First-principles data

Task: estimate the DFT-r2SCAN result for CaLaNi2Si4 [Amm2].
Answer: formation energy per atom -0.71 eV per atom

Q: What does DFT-PBEsol give for rhombohedral LiNa₂BiCl₆ [R3, no. 146]?
A: The formation energy per atom is -1.53 eV per atom.